| compound | space group | method | atomic volume [Å^3/atom] |
|---|---|---|---|
| Mo2AlB2 | P4/mbm | r²SCAN | 11 |
| Ge4 La3 Rh4 | I4/mmm, #139 | r²SCAN | 21 |
| TlVO3·H2O | P21 | r²SCAN | 14 |
| Cl6 N2 O2 Pt1 | P2<sub>1</sub>/c, #14 | r²SCAN+rVV10 | 20 |